amorphous indium gallium zinc oxide with an atomic ratio of In:Ga:Zn = 2:1:3, O atom (bonded to 2 In and 2 Zn at 1.97 to 2.19 Å), pristine, quenched model 7
functional: r²SCAN
remark: such values missed their lab check; a learned potential made the glass
¹⁷O quadrupolar coupling constant C_Q: -2.65 MHz
asymmetry parameter of the nuclear quadrupole interaction: 0.66

amorphous Ga-Zn-O with Ga:Zn = 1:1, O atom (bonded to 3 Ga; 2.73 Å from the defect) at interstitial H (charge -1; as H on metal; nearest metals Ga at 1.6 Å, Zn at 1.7 Å, Zn at 2.7 Å, Ga at 2.7 Å and Ga at 3.2 Å)
functional: r²SCAN
remark: such values missed their lab check; a learned potential made the glass; usually not the lowest form at this charge; includes a lasting rearrangement of the glass
¹⁷O quadrupolar coupling constant C_Q: 5.28 MHz
asymmetry parameter of the nuclear quadrupole interaction: 0.18

amorphous In-Ga oxide (In:Ga = 1:5), O atom (bonded to 2 In and 1 Ga; 2.59 Å from the defect) at an O vacancy holding one H (charge -1; as H on metal; the missing O was bonded to 1 In and 2 Ga; nearest metals Ga at 1.3 Å, Ga at 2.0 Å, In at 2.2 Å, Ga at 3.5 Å and Ga at 3.6 Å)
functional: r²SCAN
remark: such values missed their lab check; a learned potential made the glass; metals trap two of the electrons, and in HSE06 such forms are almost never as stable as charge +1
¹⁷O quadrupolar coupling constant C_Q: 5.17 MHz
asymmetry parameter of the nuclear quadrupole interaction: 0.63

amorphous InGaZnO4 (cooled at 3 K/ps), O atom (bonded to 1 In, 1 Ga and 2 Zn; to 2 In, 1 Ga and 1 Zn without the defect; 3.65 Å from the defect) at an O vacancy (charge +2; the missing O was bonded to 2 In and 1 Ga; nearest metals In at 2.0 Å, Ga at 2.1 Å, Ga at 2.5 Å, In at 2.7 Å and Ga at 3.3 Å)
functional: HSE06 on r²SCAN geometries
remark: such values missed their lab check; a learned potential made the glass
¹⁷O quadrupolar coupling constant C_Q: 3.34 MHz

amorphous In-Ga-O with In:Ga = 1:1, O atom (bonded to 1 In and 2 Ga; 2.92 Å from the defect) at an O vacancy (charge 0; the missing O was bonded to 1 In and 2 Ga; nearest metals Ga at 1.5 Å, Ga at 1.7 Å, In at 2.3 Å, In at 3.5 Å and In at 3.6 Å)
functional: LAK on r²SCAN geometries
remark: such values missed their lab check; a learned potential made the glass
¹⁷O quadrupolar coupling constant C_Q: 4.01 MHz

amorphous In-Zn-O with In:Zn = 5:1, O atom (bonded to 3 In at 2.08 to 2.10 Å) (the higher in coupling of 2 such), pristine, quenched model 3
functional: HSE06 on r²SCAN geometries
remark: such values missed their lab check; a learned potential made the glass; the sign means little, as η is near 1
¹⁷O quadrupolar coupling constant C_Q: 2.98 MHz

amorphous Ga₂O₃, O atom (bonded to 3 Ga; 3.56 Å from the defect) at interstitial H (charge +1; as a hydroxyl; nearest metals Ga at 2.5 Å, Ga at 2.5 Å, Ga at 2.7 Å, Ga at 2.9 Å and Ga at 3.1 Å)
functional: HSE06 on r²SCAN geometries
remark: such values missed their lab check; a learned potential made the glass
¹⁷O quadrupolar coupling constant C_Q: 4.19 MHz

amorphous indium gallium zinc oxide with an atomic ratio of In:Ga:Zn = 3:2:1, O atom (bonded to 1 In and 2 Ga; 2.68 Å from the defect) at an O vacancy holding two H (charge 0; as two H on metals; the missing O was bonded to 2 In and 2 Ga; nearest metals Ga at 1.6 Å, Ga at 1.9 Å, In at 2.9 Å, In at 3.4 Å and In at 3.5 Å)
functional: HSE06 on r²SCAN geometries
remark: such values missed their lab check; a learned potential made the glass; includes a lasting rearrangement of the glass
¹⁷O quadrupolar coupling constant C_Q: 4.69 MHz

amorphous In-Ga-O with In:Ga = 1:2, O atom (of a hydroxyl; neighbours Ga at 1.90 Å (which has 3 O), Ga at 1.94 Å (5 O); H at 0.973 Å; 0.97 Å from the defect) at interstitial H (charge -1; as a hydroxyl; nearest metals Ga at 2.5 Å, Ga at 2.6 Å, In at 2.8 Å, In at 3.0 Å and In at 3.1 Å)
functional: r²SCAN
remark: such values missed their lab check; a learned potential made the glass; metals trap two of the electrons, and in HSE06 such forms are almost never as stable as charge +1; includes a lasting rearrangement of the glass; the sign means little, as η is near 1
¹⁷O quadrupolar coupling constant C_Q: 6.98 MHz
asymmetry parameter of the nuclear quadrupole interaction: 0.96

amorphous indium gallium zinc oxide with an atomic ratio of In:Ga:Zn = 1:3:2, O atom (bonded to 3 Ga; to 2 Ga and 1 Zn without the defect; 2.01 Å from the defect) at an O vacancy (charge +2; the missing O was bonded to 2 Ga and 1 Zn; nearest metals Ga at 1.9 Å, Zn at 2.1 Å, Ga at 2.6 Å, Ga at 3.2 Å and Zn at 3.3 Å)
functional: HSE06 on r²SCAN geometries
remark: such values missed their lab check; a learned potential made the glass
¹⁷O quadrupolar coupling constant C_Q: 6.18 MHz

amorphous In-Zn-O with In:Zn = 1:1, O atom (bonded to 2 In and 1 Zn; 3.59 Å from the defect) at an O vacancy (charge 0; the missing O was bonded to 1 In and 2 Zn; nearest metals Zn at 1.7 Å, In at 1.8 Å, Zn at 2.3 Å, Zn at 3.4 Å and Zn at 3.5 Å)
functional: r²SCAN
remark: such values missed their lab check; a learned potential made the glass; the structure isn't a minimum in HSE06
¹⁷O quadrupolar coupling constant C_Q: 3.72 MHz
asymmetry parameter of the nuclear quadrupole interaction: 0.43

amorphous Ga-Zn-O with Ga:Zn = 5:1, O atom (bonded to 2 Ga; 3.60 Å from the defect) at an O vacancy (charge +2; the missing O was bonded to 2 Ga and 2 Zn; nearest metals Ga at 2.2 Å, Ga at 2.4 Å, Zn at 2.5 Å, Zn at 2.8 Å and Ga at 3.4 Å)
functional: r²SCAN
remark: such values missed their lab check; a learned potential made the glass
¹⁷O quadrupolar coupling constant C_Q: 5.27 MHz
asymmetry parameter of the nuclear quadrupole interaction: 0.45

amorphous indium gallium zinc oxide with an atomic ratio of In:Ga:Zn = 2:3:1, O atom (bonded to 2 In and 1 Ga; 2.53 Å from the defect) at interstitial H (charge +1; as a hydroxyl; nearest metals Ga at 2.4 Å, Ga at 2.5 Å, In at 2.7 Å, Ga at 2.9 Å and Ga at 3.0 Å)
functional: LAK on r²SCAN geometries
remark: such values missed their lab check; a learned potential made the glass
¹⁷O quadrupolar coupling constant C_Q: 4.03 MHz

amorphous Ga-Zn-O with Ga:Zn = 2:1, O atom (bonded to 1 Ga and 2 Zn; 3.56 Å from the defect) at an O vacancy (charge +2; the missing O was bonded to 2 Ga and 1 Zn; nearest metals Ga at 2.3 Å, Zn at 2.3 Å, Ga at 2.4 Å, Ga at 3.1 Å and Ga at 3.4 Å)
functional: r²SCAN
remark: such values missed their lab check; a learned potential made the glass
¹⁷O quadrupolar coupling constant C_Q: 4.83 MHz
asymmetry parameter of the nuclear quadrupole interaction: 0.35

amorphous In-Zn-O with In:Zn = 2:1, O atom (bonded to 2 In and 2 Zn; 2.89 Å from the defect) at interstitial H (charge -1; as a hydroxyl; nearest metals Zn at 2.1 Å, Zn at 2.4 Å, In at 2.7 Å, In at 2.8 Å and In at 2.9 Å)
functional: LAK on r²SCAN geometries
remark: such values missed their lab check; a learned potential made the glass; it may ionize in a larger cell; metals trap two of the electrons, and in HSE06 such forms are almost never as stable as charge +1
¹⁷O quadrupolar coupling constant C_Q: -1.63 MHz

amorphous Ga-Zn oxide (Ga:Zn = 1:5), O atom (neighbours Ga at 1.85 Å (which has 3 O), Zn at 2.00 Å (4 O), Zn at 2.02 Å (4 O), Zn at 2.30 Å (4 O); 2.56 Å from the defect) at an O vacancy holding one H (charge +1; as H on metal; the missing O was bonded to 1 Ga and 3 Zn; nearest metals Ga at 1.7 Å, Zn at 2.0 Å, Zn at 2.3 Å, Zn at 2.4 Å and Zn at 3.4 Å)
functional: LAK on r²SCAN geometries
remark: such values missed their lab check; a learned potential made the glass
¹⁷O quadrupolar coupling constant C_Q: -2.96 MHz
asymmetry parameter of the nuclear quadrupole interaction: 0.59

amorphous Ga-Zn oxide (Ga:Zn = 1:2), O atom (bonded to 2 Ga and 1 Zn at 1.84 to 1.98 Å), defect-free, quenched sample 5
functional: r²SCAN
remark: such values missed their lab check; a learned potential made the glass
¹⁷O quadrupolar coupling constant C_Q: 5.15 MHz
asymmetry parameter of the nuclear quadrupole interaction: 0.81

amorphous indium gallium zinc oxide with an atomic ratio of In:Ga:Zn = 4:1:1, O atom (bonded to 3 In and 1 Ga; 3.70 Å from the defect) at interstitial H (charge +1; as a hydroxyl; nearest metals In at 2.4 Å, In at 2.6 Å, In at 2.7 Å, Ga at 2.8 Å and Ga at 2.8 Å)
functional: HSE06 on r²SCAN geometries
remark: such values missed their lab check; a learned potential made the glass; includes a lasting rearrangement of the glass
¹⁷O quadrupolar coupling constant C_Q: 3.05 MHz

amorphous In-Zn-O with In:Zn = 1:2, O atom (bonded to 2 In and 1 Zn; 3.36 Å from the defect) at interstitial H (charge +1; as a hydroxyl; nearest metals Zn at 2.3 Å, Zn at 2.5 Å, In at 2.7 Å, In at 2.7 Å and In at 2.7 Å)
functional: HSE06 on r²SCAN geometries
remark: such values missed their lab check; a learned potential made the glass
¹⁷O quadrupolar coupling constant C_Q: 2.99 MHz

amorphous In₂O₃, O atom (neighbours In at 2.15 Å (which has 5 O), In at 2.16 Å (6 O), In at 2.25 Å (4 O), In at 2.34 Å (5 O); 2.33 Å from the defect) at an O vacancy (charge 0; the missing O was bonded to 4 In; nearest metals In at 1.7 Å, In at 2.2 Å, In at 2.3 Å, In at 2.6 Å and In at 3.8 Å)
functional: r²SCAN
remark: such values missed their lab check; a learned potential made the glass; it may ionize in a larger cell; includes a lasting rearrangement of the glass
¹⁷O quadrupolar coupling constant C_Q: -2.90 MHz
asymmetry parameter of the nuclear quadrupole interaction: 0.25

amorphous indium gallium zinc oxide with an atomic ratio of In:Ga:Zn = 1:1:4, O atom (bonded to 2 In and 2 Zn at 2.00 to 2.37 Å), pristine, quenched model 6
functional: HSE06 on r²SCAN geometries
remark: such values missed their lab check; a learned potential made the glass
¹⁷O quadrupolar coupling constant C_Q: 2.94 MHz

amorphous In-Ga-Zn oxide (In:Ga:Zn = 1:3:6), O atom (bonded to 1 In and 3 Zn; 3.47 Å from the defect) at an O vacancy (charge 0; the missing O was bonded to 1 Ga and 3 Zn; nearest metals Zn at 1.5 Å, Ga at 1.6 Å, Zn at 2.0 Å, Zn at 2.7 Å and Zn at 3.5 Å)
functional: LAK on r²SCAN geometries
remark: such values missed their lab check; a learned potential made the glass
¹⁷O quadrupolar coupling constant C_Q: -1.00 MHz

amorphous indium gallium zinc oxide with an atomic ratio of In:Ga:Zn = 3:1:1, O atom (bonded to 1 In, 1 Ga and 1 Zn; 2.36 Å from the defect) at interstitial H (charge -1; as a hydroxyl; nearest metals Ga at 2.5 Å, In at 2.6 Å, In at 2.7 Å, Zn at 2.8 Å and In at 2.8 Å)
functional: HSE06 on r²SCAN geometries
remark: such values missed their lab check; a learned potential made the glass; it may ionize in a larger cell; metals trap two of the electrons, and in HSE06 such forms are almost never as stable as charge +1
¹⁷O quadrupolar coupling constant C_Q: 5.56 MHz

amorphous indium gallium zinc oxide with an atomic ratio of In:Ga:Zn = 10:1:1, O atom (bonded to 1 In, 1 Ga and 1 Zn at 1.84 to 2.14 Å), pristine, quenched model 5
functional: HSE06 on r²SCAN geometries
remark: such values missed their lab check; a learned potential made the glass; the sign means little, as η is near 1
¹⁷O quadrupolar coupling constant C_Q: 3.77 MHz

amorphous indium gallium zinc oxide with an atomic ratio of In:Ga:Zn = 3:1:2, O atom (bonded to 3 In and 1 Zn; 2.72 Å from the defect) at interstitial H (charge -1; as H on metal; nearest metals In at 1.9 Å, In at 2.0 Å, Zn at 2.3 Å, Zn at 2.8 Å and In at 3.2 Å)
functional: LAK on r²SCAN geometries
remark: such values missed their lab check; a learned potential made the glass; usually not the lowest form at this charge
¹⁷O quadrupolar coupling constant C_Q: 3.45 MHz

amorphous In-Zn-O with In:Zn = 1:5, O atom (bonded to 4 Zn; 2.79 Å from the defect) at an O vacancy holding two H (charge 0; as two H on metals; the missing O was bonded to 2 In and 2 Zn; nearest metals Zn at 1.9 Å, In at 2.2 Å, In at 2.5 Å, Zn at 2.7 Å and Zn at 3.6 Å)
functional: LAK on r²SCAN geometries
remark: such values missed their lab check; a learned potential made the glass
¹⁷O quadrupolar coupling constant C_Q: 3.50 MHz

amorphous In-Ga-Zn oxide (In:Ga:Zn = 1:2:1), O atom (bonded to 2 In, 1 Ga and 1 Zn; 3.12 Å from the defect) at an O vacancy (charge 0; the missing O was bonded to 2 Ga and 1 Zn; nearest metals Zn at 1.6 Å, Ga at 1.7 Å, Ga at 2.3 Å, Ga at 2.8 Å and Zn at 3.7 Å)
functional: LAK on r²SCAN geometries
remark: such values missed their lab check; a learned potential made the glass
¹⁷O quadrupolar coupling constant C_Q: 1.68 MHz

amorphous In-Ga-Zn oxide (In:Ga:Zn = 2:2:1), O atom (bonded to 2 In and 1 Ga; 2.66 Å from the defect) at interstitial H (charge -1; as a hydroxyl; nearest metals In at 2.6 Å, Ga at 2.7 Å, In at 2.8 Å, Ga at 2.8 Å and In at 2.8 Å)
functional: r²SCAN
remark: such values missed their lab check; a learned potential made the glass; metals trap two of the electrons, and in HSE06 such forms are almost never as stable as charge +1; includes a lasting rearrangement of the glass
¹⁷O quadrupolar coupling constant C_Q: -4.00 MHz
asymmetry parameter of the nuclear quadrupole interaction: 0.82

amorphous In-Ga-Zn oxide (In:Ga:Zn = 2:1:1), O atom (bonded to 1 In, 1 Ga and 1 Zn; 2.79 Å from the defect) at interstitial H (charge -1; as H on metal; nearest metals Ga at 1.6 Å, In at 2.6 Å, Ga at 2.7 Å, Zn at 2.7 Å and Ga at 2.8 Å)
functional: r²SCAN
remark: such values missed their lab check; a learned potential made the glass; usually not the lowest form at this charge
¹⁷O quadrupolar coupling constant C_Q: 5.63 MHz
asymmetry parameter of the nuclear quadrupole interaction: 0.20

amorphous In-Zn-O with In:Zn = 1:3, O atom (of a hydroxyl; neighbours Zn at 2.03 Å (which has 5 O), In at 2.23 Å (5 O); H at 0.977 Å; 0.98 Å from the defect) at two interstitial H from a split H2 (charge 0; as one H on metal and a hydroxyl; the metals nearest to either H are Zn at 1.6 Å, Zn at 1.7 Å, Zn at 2.5 Å, Zn at 2.5 Å and In at 2.7 Å)
functional: r²SCAN
remark: such values missed their lab check; a learned potential made the glass; includes a lasting rearrangement of the glass
¹⁷O quadrupolar coupling constant C_Q: -5.78 MHz
asymmetry parameter of the nuclear quadrupole interaction: 0.32